Calculated properties

| compound | symmetry | case | theory | remark | result |
|---|---|---|---|---|---|
| NaLi2LaP2 | P-3m1 | (11-20) surface, 10.7 Å film | BLYP+D3 | - | electron affinity 2.15 eV |
| monoclinic MgB$_{2}$F$_{8}$ | C2/m, no. 12 | V$_{F}$ (q = 0) (site 1 of 3), 33-atom supercell | r²SCAN+D4 | - | net spin moment of the cell 1 μB; largest spin moment on one atom 0.144 μB |
| orthorhombic Mn$_{2}$Fe$_{3}$Al$_{3}$ | Immm, no. 71 | - | GGA-PBEsol | - | density of states within about 0.2 eV of the Fermi level 0.669 states/eV per atom; shear modulus (Hill average) 138.4 GPa; Young's modulus (Hill average) 343.1 GPa; Poisson's ratio (Hill average) 0.239; longitudinal speed of sound in a polycrystal 7.764 km/s; transverse speed of sound in a polycrystal 4.545 km/s |
| monoclinic WMoSTe$_{3}$ | P2$_{1}$/m, no. 11 | 2D form, 2-layer stack | HSE | - | calculated smallest direct gap 1.541 eV |
| orthorhombic SrCaGa$_{4}$O$_{8}$ | Imm2, no. 44 | F$_{i}$ (q = 0), 28-atom supercell, referenced to the pure elements | LDA | doubtful: it includes the strain energy of another functional's geometry | defect formation energy -1.69 eV |
| hexagonal MgYAl(10$\bar{1}$0) | P6$_{3}$/mmc, no. 194 | 8.7 Å thick film | HSEsol | doubtful: it includes the strain energy of another functional's geometry | surface energy 1.60 J/m2 |
| orthorhombic ZnVO$_{3}$ | Cmcm, no. 63 | - | AM05+U | - | largest spin moment on one atom 1.061 μB |
| orthorhombic V$_{5}$Ni | Cmmm, no. 65 | - | r²SCAN-L | - | density of states within about 0.4 eV of the Fermi level 1.228 states/eV per atom |
| tetragonal YPdBC | P4/nmm, no. 129 | Pd$_{Y}$ (q = 0), 32-atom supercell, referenced to the pure elements | GGA-PBEsol | - | defect formation energy 4.85 eV |
| monoclinic K$_{2}$IrO$_{4}$ | C2/m, no. 12 | - | OFR2 | - | density of states within about 0.4 eV of the Fermi level 0.434 states/eV per atom; spin polarisation near the Fermi level 61.73 % |
| monoclinic Bi$_{2}$STeI$_{2}$ | Pm, no. 6 | 2D form, 1 layer thick | evGW0@PBEsol | - | calculated smallest direct gap 3.120 eV |
| TiNb2Al2 | P4/mbm | neutral Ti vacancy, 30-atom cell | r²SCAN+SOC | - | density of states within about 0.4 eV of the Fermi level 0.764 states/eV per atom |
| tetragonal InAl$_{4}$N$_{5}$ | I$\bar{4}$, no. 82 | - | PET-OMat-S (machine-learned potential) | - | elastic constant C44 152.1 GPa; Poisson's ratio (Hill average) 0.249; Vickers hardness (empirical estimate) 15.99 GPa; longitudinal speed of sound in a polycrystal 8.682 km/s; transverse speed of sound in a polycrystal 5.017 km/s; elastic Debye temperature 733.4 K |
| monoclinic Cd$_{2}$Si$_{2}$AsP$_{3}$ | C2, no. 5 | - | HSE | doubtful: it includes the strain energy of another functional's geometry | energy of mixing from CdSiP2 and CdSiAs2 in the I-42d structure 3.604 meV/atom |
| rhombohedral B$_{4}$PAs$_{2}$Sb | R3m, no. 160 | Si$_{B}$ (next to 4 As), 1 of 16 replaced | r²SCAN+rVV10 | doubtful: it includes the strain energy of another functional's geometry | substitution energy 1.87 eV |
| tetragonal Ta$_{2}$NbGa$_{2}$(100) | P4/mbm, no. 127 | 6.8 Å thick film | r²SCAN | - | work function 4.32 eV |
| tetragonal NbVMn$_{2}$ | P4/mmm, no. 123 | Mg$_{Mn}$, x_Mg = 25% | GGA-PBEsol | - | density of states within about 0.4 eV of the Fermi level 0.797 states/eV per atom |
| Ba3ScBi2O9 | P-3m1 | neutral Bi vacancy, 30-atom cell | HSE | doubtful: the run may have ended in a false, metastable or unconverged electronic or spin state | density of states within about 0.4 eV of the Fermi level 0.396 states/eV per atom |
| trigonal Ag$_{5}$Pb$_{2}$O$_{6}$ | P$\bar{3}$1m, no. 162 | O$_{i}$ (q = 0), 39-atom supercell | HSE | - | density of states within about 0.4 eV of the Fermi level 0.079 states/eV per atom |
| monoclinic ZrFe$_{10}$Si$_{2}$ | C2/m, no. 12 | N$_{i}$ (q = 0), 26-atom supercell, referenced to the pure elements | GGA-PBEsol | doubtful: it relaxed to a cell whose proportions differ from the given one's by over 8% | defect formation energy -0.04 eV |
| trigonal Mg$_{2}$Al$_{2}$Se$_{5}$ | P$\bar{3}$m1, no. 164 | Zn$_{Al}$, 1 of 8 replaced | rev-vdW-DF2 | - | substitution energy 1.13 eV |
| tetragonal V$_{4}$CrCo(110) | P4/mmm, no. 123 | 8.2 Å thick film | r²SCAN+rVV10 | - | work function 4.73 eV |
| orthorhombic CaZnO$_{2}$ | Pnma, no. 62 | - | rigid-ion Morse (force field) | - | shear modulus (Hill average) 65.42 GPa; Young's modulus (Hill average) 166.8 GPa; highest zone-centre vibration of the computed cell 724.0 cm⁻¹; Poisson's ratio (Hill average) 0.275; longitudinal speed of sound in a polycrystal 6.547 km/s; transverse speed of sound in a polycrystal 3.647 km/s |
| tetragonal MgPt$_{2}$Ni | P4/mmm, no. 123 | Ni$_{Mg}$ (q = 0), 32-atom supercell | PBEsol+DMFT | - | largest lasting moment of a d shell in the paramagnet 0.419 μB; largest instantaneous moment of a d shell 1.063 μB |